amorphous SiO2 with 2.1 OSiMe3 and 2.1 OH per nm², etch step (*O)3Si(OSi(CH3)3) + HCl(g) → (*O)2SiCl(OSi(CH3)3) + *OH (HCl breaking the Si-O back bond), at the Si that starts bonded to O at 1.59, O at 1.61, O at 1.65 and O at 1.65 Å, whose 1.65 Å bond breaks, 1.45 nm² cell by transition-state theory on HSE06-D3(BJ)//r2SCAN+rVV10 with a ωB97M-V cluster correction (remark: r2SCAN+rVV10 missed its lab check on barriers; one patch of a glass that a learned potential made; one site of one small amorphous model) -> log10 of the forward rate per vacant site (s⁻¹) from the gas at a reactant partial pressure of 1 Torr and 25 °C -21.1, log10 of the forward rate per vacant site (s⁻¹) from the gas at a reactant partial pressure of 1 Torr and 250 °C -11.0, log10 of the forward rate per vacant site (s⁻¹) from the gas at a reactant partial pressure of 1 Torr and 600 °C -5.5, log base 10 of the per-second reaction rate constant of the adsorbed species at 25 °C -16.7, log base 10 of the per-second reaction rate constant of the adsorbed species at 250 °C -4.3, log base 10 of the per-second reaction rate constant of the adsorbed species at 600 °C 2.2
fluorinated m-ZrO2(-111) with 18.0 F/nm², ligand transfer F* + GeCl4 → Cl* + GeFCl3, which hands Cl to a top Zr atom (originally bonded to 5 F and 3 O), periodic surface cell, 1.33 nm² in area by transition-state theory on rev-vdW-DF2//r2SCAN+rVV10 (remark: r2SCAN+rVV10 missed its lab check on barriers; a higher saddle may lie on the way; the products lie above the transition state; the starting site has a lower form; the surface is metastable, as it has a lower form) -> base-10 logarithm of the forward rate per unoccupied site in s⁻¹, from the gas at 1 Torr, 150 °C -8.0, base-10 logarithm of the forward rate per unoccupied site in s⁻¹, from the gas at 1 Torr, 250 °C -6.4, base-10 logarithm of the forward rate per unoccupied site in s⁻¹, from the gas at 1 Torr, 350 °C -5.2, log10 of the kinetic constant in s⁻¹ for the adsorbed molecule passing over the barrier at 150 °C -0.6, log10 of the kinetic constant in s⁻¹ for the adsorbed molecule passing over the barrier at 250 °C 1.7, log10 of the kinetic constant in s⁻¹ for the adsorbed molecule passing over the barrier at 350 °C 3.2
clean Ge(001)-(2×1), reaction Si2H6(g) → Si2H5* + H* (dissociative adsorption; Si2H5 goes to the Sn atom and H to the Ge atom) at neighbouring atoms of two dimers in one row (bare Ge and bare Sn), slab model with a 2.56 nm² lateral cell by transition-state theory on r2SCAN+rVV10 (remark: this method missed its lab check on barriers) -> log10 of the rate in s⁻¹ per unoccupied site for gas-phase reactant at 1 Torr crossing the barrier at 300 °C 0.3, log10 of the rate in s⁻¹ per unoccupied site for gas-phase reactant at 1 Torr crossing the barrier at 400 °C 0.5, log10 of the rate in s⁻¹ per unoccupied site for gas-phase reactant at 1 Torr crossing the barrier at 500 °C 0.6, log10[k(300 °C)/s⁻¹], starting from the adsorbed state 7.0, log10[k(400 °C)/s⁻¹], starting from the adsorbed state 7.7, log10[k(500 °C)/s⁻¹], starting from the adsorbed state 8.3
bare Pd(111), etch step CHF3(g) → CHF2 (on 1 Pd) + F (on 3 Pd) (CHF3 breaking its C-F bond), 1.05 nm² cell by transition-state theory on r2SCAN+rVV10 (remark: not checked against measurements; r2SCAN+rVV10's magnetism here may be an artefact) -> base-10 logarithm of the forward rate per unoccupied site in s⁻¹, from the gas at 1 Torr, 25 °C -22.9, base-10 logarithm of the forward rate per unoccupied site in s⁻¹, from the gas at 1 Torr, 250 °C -11.8, base-10 logarithm of the forward rate per unoccupied site in s⁻¹, from the gas at 1 Torr, 600 °C -5.7, log10 of the kinetic constant in s⁻¹ for the adsorbed molecule passing over the barrier at 25 °C -17.6, log10 of the kinetic constant in s⁻¹ for the adsorbed molecule passing over the barrier at 250 °C -4.7, log10 of the kinetic constant in s⁻¹ for the adsorbed molecule passing over the barrier at 600 °C 2.3
amorphous AlOF, ligand transfer F* + TiCl4 → Cl* + TiFCl3, which hands Cl to a top Al atom (originally bonded to 4 F and 2 O), 1.39 nm² cell by transition-state theory on ωB97M-V//r2SCAN+rVV10 (remark: r2SCAN+rVV10 missed its lab check on barriers; a higher saddle may lie on the way; a lower path may exist; one site of one small amorphous model; the barrier may be largely the molecule's release from another site; the products lie above the transition state; the starting site has a lower form) -> base-10 logarithm of the forward rate per unoccupied site in s⁻¹, from the gas at 1 Torr, 350 °C -1.3, log10 of the kinetic constant in s⁻¹ for the adsorbed molecule passing over the barrier at 150 °C -6.8, log10 of the kinetic constant in s⁻¹ for the adsorbed molecule passing over the barrier at 250 °C -3.2, log10 of the kinetic constant in s⁻¹ for the adsorbed molecule passing over the barrier at 350 °C -0.8
strained Si(001)-2x1:Cl (+3.0% in-plane, negative for compression), reaction H2(g) + Cl* → H* + HCl(g) (exchange with a surface group; the two bonds swap partners) at a surface Si atom, slab model with a 2.51 nm² lateral cell by transition-state theory on HSE06-D3(BJ)//r2SCAN+rVV10 (remark: not checked against measurements) -> log10 of the rate in s⁻¹ per unoccupied site for gas-phase reactant at 1 Torr crossing the barrier at 400 °C -9.7, log10 of the rate in s⁻¹ per unoccupied site for gas-phase reactant at 1 Torr crossing the barrier at 600 °C -6.5, log10 of the rate in s⁻¹ per unoccupied site for gas-phase reactant at 1 Torr crossing the barrier at 800 °C -4.5, log10 of the rate in s⁻¹ per unoccupied site for gas-phase reactant at 1 Torr crossing the barrier at 1000 °C -3.1
Si(001)-(2×1):Cl, reaction Ge2H6(g) + Cl* → GeH3* + GeH3Cl(g) (exchange with a surface group; the two bonds swap partners) at a surface Ge atom next to Ge, slab model with a 2.36 nm² lateral cell by transition-state theory on RPBE//r2SCAN+rVV10 (remark: not checked against measurements) -> log10 of the rate in s⁻¹ per unoccupied site for gas-phase reactant at 1 Torr crossing the barrier at 400 °C -22.0, log10 of the rate in s⁻¹ per unoccupied site for gas-phase reactant at 1 Torr crossing the barrier at 600 °C -16.6, log10 of the rate in s⁻¹ per unoccupied site for gas-phase reactant at 1 Torr crossing the barrier at 800 °C -13.2, log10 of the rate in s⁻¹ per unoccupied site for gas-phase reactant at 1 Torr crossing the barrier at 1000 °C -10.8
H-passivated 4H-SiC(0001) surface with bilayer steps, reaction H(g) + H* → H2(g) (abstraction by a radical) at a surface C atom at a step's edge, slab model with a 2.62 nm² lateral cell by transition-state theory on RPBE//r2SCAN+rVV10 (remark: r2SCAN+rVV10 missed its lab check on barriers) -> log10 of the rate in s⁻¹ per unoccupied site for gas-phase reactant at 1 Torr crossing the barrier at 1100 °C 4.7, log10 of the rate in s⁻¹ per unoccupied site for gas-phase reactant at 1 Torr crossing the barrier at 1350 °C 4.8, log10 of the rate in s⁻¹ per unoccupied site for gas-phase reactant at 1 Torr crossing the barrier at 1600 °C 4.9
HfF4(100), ligand transfer F* + BCl3 → Cl* + BFCl2, which hands Cl to a top Hf atom (originally bonded to 6 F), periodic surface cell, 1.52 nm² in area by transition-state theory on r2SCAN+rVV10 (remark: this method missed its lab check on barriers) -> base-10 logarithm of the forward rate per unoccupied site in s⁻¹, from the gas at 1 Torr, 150 °C 3.8, base-10 logarithm of the forward rate per unoccupied site in s⁻¹, from the gas at 1 Torr, 250 °C 3.3, base-10 logarithm of the forward rate per unoccupied site in s⁻¹, from the gas at 1 Torr, 350 °C 2.9, log10 of the kinetic constant in s⁻¹ for the adsorbed molecule passing over the barrier at 150 °C 8.8, log10 of the kinetic constant in s⁻¹ for the adsorbed molecule passing over the barrier at 250 °C 9.4, log10 of the kinetic constant in s⁻¹ for the adsorbed molecule passing over the barrier at 350 °C 9.8
bare NiAl(110), etch step CH3F(g) → CH3 (on 1 Al and 2 Ni) + F (on 1 Al) (CH3F breaking its C-F bond), 0.92 nm² cell by transition-state theory on RPBE//r2SCAN+rVV10 (remark: not checked against measurements) -> base-10 logarithm of the forward rate per unoccupied site in s⁻¹, from the gas at 1 Torr, 25 °C -11.2, base-10 logarithm of the forward rate per unoccupied site in s⁻¹, from the gas at 1 Torr, 250 °C -4.9, base-10 logarithm of the forward rate per unoccupied site in s⁻¹, from the gas at 1 Torr, 600 °C -1.2
clean AlN(000-1)-2×2 with Al adatoms, reaction H2(g) → H* + H* (dissociative adsorption; H goes to the Al adatom and H to the N rest atom) at an adatom and the nearest rest atom (bare Al and bare N), 1.00 nm² cell by transition-state theory on ωB97M-V//r2SCAN+rVV10 (remark: r2SCAN+rVV10 missed its lab check on barriers) -> log10 of the rate in s⁻¹ per unoccupied site for gas-phase reactant at 1 Torr crossing the barrier at 1100 °C 2.4, log10 of the rate in s⁻¹ per unoccupied site for gas-phase reactant at 1 Torr crossing the barrier at 1350 °C 2.6, log10 of the rate in s⁻¹ per unoccupied site for gas-phase reactant at 1 Torr crossing the barrier at 1600 °C 2.8
(2×1)-reconstructed Ge(100) surface with each dimer atom capped by a single H, etch step (*Ge)2(*GeH)GeH + HF(g) → (*Ge)2(*GeH)GeF + H2(g) (HF replacing H), simulation box with 1.28 nm² in-plane area by transition-state theory on RPBE//r2SCAN+rVV10 (remark: r2SCAN+rVV10 missed its lab check on barriers) -> log10 of the forward rate per vacant site (s⁻¹) from the gas at a reactant partial pressure of 1 Torr and 25 °C -19.1, log10 of the forward rate per vacant site (s⁻¹) from the gas at a reactant partial pressure of 1 Torr and 250 °C -9.2, log10 of the forward rate per vacant site (s⁻¹) from the gas at a reactant partial pressure of 1 Torr and 600 °C -3.9
bare Si(001)-2×1 surface with one Sn atom buried just below the reaction site, reaction PH3(g) → PH2* + H* (dissociative adsorption) at the two atoms of one dimer (bare Si and bare Si), slab model with a 2.36 nm² lateral cell by transition-state theory on HSE06-D3(BJ)//r2SCAN+rVV10 (remark: r2SCAN+rVV10 missed its lab check on barriers) -> log10 of the rate in s⁻¹ per unoccupied site for gas-phase reactant at 1 Torr crossing the barrier at 1000 °C 4.5
non-crystalline InGaZnO4 with 6.9 surface OH per nm², reaction O-Sn(iPr)(NMe2)2* + H2O → O-Sn(iPr)(NMe2)(OH)* + HNMe2 (co-reactant's ligand exchange; following O-H* + Sn(iPr)(NMe2)3 → O-Sn(iPr)(NMe2)2* + HNMe2; the grafted Sn is bonded to two O of the surface), slab model with a 1.16 nm² lateral cell by transition-state theory on rev-vdW-DF2//r2SCAN+rVV10 (remark: r2SCAN+rVV10 missed its lab check on barriers; one patch of a glass that a learned potential made) -> log10 of the rate in s⁻¹ per unoccupied site for gas-phase reactant at 1 Torr crossing the barrier at 100 °C 4.0, log10 of the rate in s⁻¹ per unoccupied site for gas-phase reactant at 1 Torr crossing the barrier at 200 °C 3.6, log10 of the rate in s⁻¹ per unoccupied site for gas-phase reactant at 1 Torr crossing the barrier at 300 °C 3.4, log10 of the rate in s⁻¹ per unoccupied site for gas-phase reactant at 1 Torr crossing the barrier at 400 °C 3.2, log10[k(100 °C)/s⁻¹], starting from the adsorbed state 5.2, log10[k(200 °C)/s⁻¹], starting from the adsorbed state 6.8
fluorinated α-Al2O3(0001), with 10.2 F per nm², ligand transfer F* + SiCl2(CH3)2 → Cl* + SiFCl(CH3)2, which hands Cl to a top Al atom (originally bonded to 2 O and 2 F), 1.37 nm² cell by transition-state theory on rev-vdW-DF2//r2SCAN+rVV10 (remark: r2SCAN+rVV10 missed its lab check on barriers; the starting site has a lower form) -> base-10 logarithm of the forward rate per unoccupied site in s⁻¹, from the gas at 1 Torr, 150 °C 0.3, base-10 logarithm of the forward rate per unoccupied site in s⁻¹, from the gas at 1 Torr, 250 °C 0.3, base-10 logarithm of the forward rate per unoccupied site in s⁻¹, from the gas at 1 Torr, 350 °C 0.4, log10 of the kinetic constant in s⁻¹ for the adsorbed molecule passing over the barrier at 150 °C 6.4, log10 of the kinetic constant in s⁻¹ for the adsorbed molecule passing over the barrier at 250 °C 7.6, log10 of the kinetic constant in s⁻¹ for the adsorbed molecule passing over the barrier at 350 °C 8.4
otherwise H-covered diamond(111), reaction C2H4(g) → C2H4* (addition to dangling bonds; one C atom bonds to the bare site) at a bare C atom, a neighbouring C bears H, 0.88 nm² cell by transition-state theory on HSE06-D3(BJ)//r2SCAN+rVV10 (remark: r2SCAN+rVV10 missed its lab check on barriers; a barrierless path may exist) -> log10 of the rate in s⁻¹ per unoccupied site for gas-phase reactant at 1 Torr crossing the barrier at 700 °C 1.4, log10 of the rate in s⁻¹ per unoccupied site for gas-phase reactant at 1 Torr crossing the barrier at 900 °C 1.6, log10 of the rate in s⁻¹ per unoccupied site for gas-phase reactant at 1 Torr crossing the barrier at 1100 °C 1.8
clean Si0.75Ge0.25(001)-(2×1) with a_in-plane = a_Si (ε = −1.0%), reaction Si2H6(g) → Si2H5* + H* (dissociative adsorption; Si2H5 goes to the Ge atom and H to the Si atom) at the two atoms of one dimer (bare Si and bare Ge), slab model with a 2.36 nm² lateral cell by transition-state theory on HSE06-D3(BJ)//r2SCAN+rVV10 (remark: r2SCAN+rVV10 missed its lab check on barriers; one random arrangement of the alloy) -> log10 of the rate in s⁻¹ per unoccupied site for gas-phase reactant at 1 Torr crossing the barrier at 400 °C 4.2, log10 of the rate in s⁻¹ per unoccupied site for gas-phase reactant at 1 Torr crossing the barrier at 600 °C 3.6, log10 of the rate in s⁻¹ per unoccupied site for gas-phase reactant at 1 Torr crossing the barrier at 800 °C 3.2, log10 of the rate in s⁻¹ per unoccupied site for gas-phase reactant at 1 Torr crossing the barrier at 1000 °C 2.9, log10[k(400 °C)/s⁻¹], starting from the adsorbed state 9.1, log10[k(600 °C)/s⁻¹], starting from the adsorbed state 9.7
otherwise H-covered GaN(0001), with one Al atom in the nearest like top site that isn't bonded to the site, reaction NH3(g) + CH3* → NH2* + CH4(g) (exchange with a surface group; the molecule's H atom bonds to the surface group's C atom, and the rest of the molecule stays on the surface) at a surface Ga atom, H on three top atoms in four, a neighbouring Ga bears H, 1.05 nm² cell by transition-state theory on r2SCAN+rVV10 (remark: not checked against measurements) -> log10 of the rate in s⁻¹ per unoccupied site for gas-phase reactant at 1 Torr crossing the barrier at 700 °C 4.4, log10 of the rate in s⁻¹ per unoccupied site for gas-phase reactant at 1 Torr crossing the barrier at 900 °C 4.0, log10 of the rate in s⁻¹ per unoccupied site for gas-phase reactant at 1 Torr crossing the barrier at 1100 °C 3.8, log10[k(700 °C)/s⁻¹], starting from the adsorbed state 5.7, log10[k(900 °C)/s⁻¹], starting from the adsorbed state 7.0, log10[k(1100 °C)/s⁻¹], starting from the adsorbed state 7.9
clean Si(001)-(2×1), reaction SiH4(g) → SiH3* + H* (dissociative adsorption; SiH3 goes to the Si atom and H to the Ga atom) at the two atoms of one dimer (bare Si and bare Ga), slab model with a 2.36 nm² lateral cell by transition-state theory on r2SCAN+rVV10 (remark: this method missed its lab check on barriers; a lower path may exist) -> log10 of the rate in s⁻¹ per unoccupied site for gas-phase reactant at 1 Torr crossing the barrier at 400 °C 1.0, log10 of the rate in s⁻¹ per unoccupied site for gas-phase reactant at 1 Torr crossing the barrier at 600 °C 1.6, log10 of the rate in s⁻¹ per unoccupied site for gas-phase reactant at 1 Torr crossing the barrier at 800 °C 2.0, log10 of the rate in s⁻¹ per unoccupied site for gas-phase reactant at 1 Torr crossing the barrier at 1000 °C 2.3, log10[k(400 °C)/s⁻¹], starting from the adsorbed state 7.6, log10[k(600 °C)/s⁻¹], starting from the adsorbed state 8.7
β-Si3N4(0001) with 6.0 × 10^14 cm⁻² NH2 and 6.0 × 10^14 cm⁻² NH, etch step (*N)2SiF2 + CH2F2(g) → (*N)SiF3 + *N(CH2F) (CH2F2 breaking the Si-N back bond; once the site has reacted with 1 HF; the site also has a dative bond to *NH2), periodic surface cell, 1.50 nm² in area by transition-state theory on RPBE//r2SCAN+rVV10 (remark: r2SCAN+rVV10 missed its lab check on barriers) -> base-10 logarithm of the forward rate per unoccupied site in s⁻¹, from the gas at 1 Torr, 25 °C -55.2, base-10 logarithm of the forward rate per unoccupied site in s⁻¹, from the gas at 1 Torr, 250 °C -31.2, base-10 logarithm of the forward rate per unoccupied site in s⁻¹, from the gas at 1 Torr, 600 °C -18.1
H-passivated In0.5Ga0.5P(001) with a 2×2 reconstruction, reaction SiH4(g) + H* → SiH3* + H2(g) (exchange with a surface group; the molecule's H atom bonds to the surface group's H atom, and the rest of the molecule stays on the surface) at a surface P atom, one H per dimer, 1.28 nm² cell by transition-state theory on rev-vdW-DF2//r2SCAN+rVV10 (remark: not checked against measurements; one random arrangement of the alloy) -> log10 of the rate in s⁻¹ per unoccupied site for gas-phase reactant at 1 Torr crossing the barrier at 400 °C -7.9, log10 of the rate in s⁻¹ per unoccupied site for gas-phase reactant at 1 Torr crossing the barrier at 550 °C -6.0, log10 of the rate in s⁻¹ per unoccupied site for gas-phase reactant at 1 Torr crossing the barrier at 700 °C -4.6, log10[k(400 °C)/s⁻¹], starting from the adsorbed state -0.8, log10[k(550 °C)/s⁻¹], starting from the adsorbed state 1.3